Calculated properties

- Hf7TiO16 (P-1): r2SCAN bulk modulus B 203 GPa